## Ag2GaS3 (Cc), Se atom occupying a S lattice site (Se_S) (site 3 of 3), 1 in every 24 substituted
HSEsol results
density of states within about 0.4 eV of the Fermi level: 0.406 states/eV per atom

## CoNi5S8 (I-4m2), neutral vacant Ni site (Va_Ni) (4-fold site), 28-atom supercell
DFT-HSE06 results
density of states within about 0.4 eV of the Fermi level: 0.302 states/eV per atom

## W3S5Te (Cm)
LC-ωPBE results
theoretical band gap: 5.49 eV

## Na (Im-3m), (1 1 1)-oriented surface, 19.3 Å thick film
PET-MAD-S 1.6 (machine-learned potential) results
surface energy: 0.29 J/m2
expt.: Na (bcc, Im-3m): mean surface energy 0.273 J/m² (polycrystal, ultrasonic measurement)

## 2H-WTe2 (P63/mmc), Ti substituting for W, 5.56% Ti
DFT-r2SCAN results
remark: doubtful: the moment doesn't fit the electron count, so bands are partly filled on this k-mesh
net spin moment of the cell: 0.977 μB
largest spin moment on one atom: 0.175 μB

## HfPtNiIn (F-43m), (1 1 0)-oriented surface, 11.3 Å thick film
HISS+SOC results
remark: doubtful: it includes the strain energy of another functional's geometry
surface energy: 1.62 J/m2

## BaAu12 (C2/m), In substituting for Au (site 2 of 3), 1 in 24
DFT-r2SCAN results
density of states within about 0.4 eV of the Fermi level: 0.259 states/eV per atom

## ZrTe3 (P2_1/m), P atom occupying a Te lattice site (P_Te) (site 3 of 3), 1 in every 24 substituted
DFT-r2SCAN results
density of states within about 0.4 eV of the Fermi level: 0.286 states/eV per atom